Simulation summary

## AuCu3-type PuAl₃
HISS results
remark: not the ground state
volume: 19.1 Å³ per atom

## monoclinic Ag₂CdGeSSe₃ (Cm, monoclinic)
PET-OMAD-S+D3(BJ) (machine-learned potential) results
volume: 23.9 Å³ per atom

## trigonal titanium ruthenium platinum silicide TiRuPt₂Si₅ (P3m1, trigonal), +1.5% uniaxial strain along [0001]
DFT-PBEsol results
volume: 15.9 Å³ per atom

## triclinic C₆H₄F₄Br₂P₂ (P-1, triclinic), at 4.5 GPa
rVV10 results
volume: 12.4 Å³ per atom

## tetragonal cerium cobalt nickel arsenide CeCoNiAs₂ (P4/nmm, tetragonal)
rMS-RPBEl results
density of states within about 0.2 eV of the Fermi level: 0.631 states/eV per atom

## Sc6Ru4FeCo (P4/mmm), +3% uniaxial strain along [100]
optB88-vdW results
density of states within about 0.4 eV of the Fermi level: 0.864 states/eV per atom
spin polarisation near the Fermi level: -22.25 %
largest spin moment on one atom: 1.601 μB

## epsilon-titanium monoxide, -1.5% biaxial strain in the (0001) plane
AM05 results
calculated band gap: 0.00 eV

## hexagonal WSe₂ (tungsten diselenide) (P-6m2, hexagonal)
DFT (LDA) results
calculated band gap: 0.95 eV
measured: WSe2 (layer-type, P63/mmc): band gap = 1.2 eV

## Zr8C4O (P-4m2)
DFT (r2SCAN) results
energy of formation: -1.12 eV per atom

## tetragonal Sc-Nb-Co compound Sc₃NbCo₄ (P4/mmm, tetragonal)
DFT (r2SCAN) results
volume: 15.4 Å³ per atom

## monoclinic barium calcium manganese arsenide BaCaMn₄As₄ (Pm, monoclinic), +2% biaxial strain in the (001) plane
BEEF-vdW results
net moment: 0.03 μB per atom

## monoclinic sodium uranium sulfide Na₂US₃ (C2/m, monoclinic)
DFT (r2SCAN) results
calculated band gap: 0.00 eV